Computed values

- SnZrPb2O6 (Amm2): HSEsol (remark: doubtful: it includes the strain energy of another functional's geometry) configurational energy (Pmm2 ordering taken as zero) -6.983 meV/atom